DFT results

Cd4S3Se (P-4m2, no. 115), bismuth-for-cadmium substitution (next to 2 S and 2 Se), 1 in 16; PET-OMat-S+D3(BJ) (machine-learned potential); energy of substitution 1.56 eV
ScRuNiZn (F-43m), Nb substituting for Sc, 1 in 8; PET-MAD-S 1.6 (machine-learned potential); energy of substitution -0.04 eV
Ru9Zn7Sb8 (Fm-3m, no. 225), arsenic-for-antimony substitution (4-fold site), 1 in 8; DFT (r2SCAN); energy of substitution 0.06 eV
Hf3NiSi3 (C2/m, no. 12), germanium-for-silicon substitution (next to 7 Hf, 1 Ni and 1 Si), 1 in 18; DFT (r2SCAN); energy of substitution 0.39 eV
monoclinic Lu2O3 (C2/m), S substituting for O (site 2 of 5), 1 in 18; mBEEF (remark: doubtful: it includes the strain energy of another functional's geometry); energy of substitution 4.23 eV
TiMoMn4 (F-43m, no. 216), niobium-for-titanium substitution, 1 in 4; OFR2; energy of substitution 0.34 eV
HfZrV4 (F-43m, no. 216), sodium-for-hafnium substitution, 1 in 4; DFT (r2SCAN); energy of substitution 2.10 eV
Sc3In3Ga2N8 (Pm), Sn substituting for In (site 3 of 3), 1 in 6; N12 (remark: doubtful: it includes the strain energy of another functional's geometry); energy of substitution 0.63 eV
tetragonal spinel GeCu2O4, silicon-for-germanium substitution, 1 in 4; PET-OMat-S (machine-learned potential); energy of substitution -3.10 eV
211 MAX phase Ta2AlC, copper-for-aluminum substitution, 1 in 8; hybrid DFT (HSE06); energy of substitution 1.11 eV
Pd2Sn4Sb (R-3m, no. 166), copper-for-palladium substitution, 1 in 8; hybrid DFT (HSE06); energy of substitution 1.33 eV
MgZnSe2 (Cm, no. 8), cadmium-for-zinc substitution (site 1 of 4), 1 in 8; optB86b-vdW (remark: doubtful: it includes the strain energy of another functional's geometry); energy of substitution 0.26 eV